Calculated properties

crystal	symmetry	system	functional	result
tetragonal K2PtF4Cl2	I4/mmm	-	HSE06	calculated minimum direct band gap 3.449 eV
rhombohedral Li2CdGeBr6	R3	-	HISS	calculated minimum direct band gap 4.038 eV
cubic TiRuFeGe	F-43m	-1.5% uniaxial strain parallel to [001]	HSE06	calculated minimum direct band gap 1.383 eV; total energy per atom referenced to zero strain 3.327 meV atom⁻¹; uniaxial stress σ (positive in tension) -5.627 GPa
monoclinic In3GaSe2S2	Cm	-	r²SCAN+rVV10	calculated minimum direct band gap 1.823 eV
RbAgSb2S4	C2	-	HSE06	calculated minimum direct band gap 1.990 eV
rhombohedral CsScTe2	R3m	-	HSE06	calculated minimum direct band gap 2.059 eV
rhombohedral NaLi4NBr2	R-3m	-	PBE0-1/3	calculated minimum direct band gap 3.849 eV; VRH shear modulus G 21.70 GPa; Young's modulus (Voigt–Reuss–Hill average) 53.93 GPa; single-crystal elastic constant C11 64.84 GPa; single-crystal elastic constant C12 25.37 GPa; single-crystal elastic constant C13 16.91 GPa
Lu3TaO7	C2221	on the lattice of La3TaO7	r2SCAN	calculated minimum direct band gap 3.911 eV
cubic LiScC	F-43m	-	HSE06	calculated minimum direct band gap 1.730 eV; directionally averaged hole effective mass (harmonic mean) 0.931 m_e
rhombohedral MgHgO2	R-3m	external pressure of 8 GPa	LAK	calculated minimum direct band gap 2.929 eV
orthorhombic InAl2NP2	Imm2	-	r2SCAN	calculated minimum direct band gap 1.334 eV
rhombohedral Mg2CdZn2O5	R3m	-	HSE06	calculated minimum direct band gap 2.184 eV; directionally averaged hole effective mass (harmonic mean) 0.973 m_e
tetragonal aluminum orthoniobate	I-4m2	-	SCAN	calculated minimum direct band gap 2.253 eV
orthorhombic lanthanum yttriate	-	biaxially strained by -2.4% in the (001) plane	DD-r²SCANH	calculated minimum direct band gap 7.258 eV
monoclinic K3NaSe4O10	Pm	-	DSH	calculated minimum direct band gap 4.689 eV
CaCdSe2	R-3m	-	HSE06	calculated minimum direct band gap 2.624 eV